NaMg2InTe4 in I-42m by DFT-r2SCAN => ε_elec from r2SCAN 5.36
ordered ScSeI0.5Br0.5 in Pmm2 by DFT-r2SCAN => ε_elec from r2SCAN 6.03
InSiSe3 in R-3 by DFT-r2SCAN => ε_elec from r2SCAN 7.64
Sr2CoH5 in P4/nmm by DFT-r2SCAN => ε_elec from r2SCAN 8.99
beta-Ga2Se3 in Cc by DFT-r2SCAN => ε_elec from r2SCAN 7.08 [experimental value: Ga2Se3 (phase not stated): electronic permittivity 8.9]
Cs2PoF6 in P31c by DFT-r2SCAN => ε_elec from r2SCAN 2.22
SrSO4 (strontium sulfate) in I4_1/a by DFT-r2SCAN => ε_elec from r2SCAN 2.71
RbPaS3 in Pm-3m by DFT-r2SCAN => ε_elec from r2SCAN 7.22
Cd4OF6 in P42/nmc by DFT-r2SCAN => ε_elec from r2SCAN 2.91
NaHPO3F in Cc by DFT-r2SCAN => ε_elec from r2SCAN 2.05
perovskite cesium cadmium fluoride by DFT-r2SCAN => ε_elec from r2SCAN 2.50
BaLuHgF7 in I4mm by DFT-r2SCAN => ε_elec from r2SCAN 2.77
1:2 ordered perovskite barium magnesium tantalate by DFT-r2SCAN => ε_elec from r2SCAN 4.25
RaZrS3 in Pm-3m by DFT-r2SCAN => ε_elec from r2SCAN 8.48
La2MoO6 in I41/acd by DFT-r2SCAN => ε_elec from r2SCAN 4.21
spinel cadmium indium selenide by DFT-r2SCAN => ε_elec from r2SCAN 8.02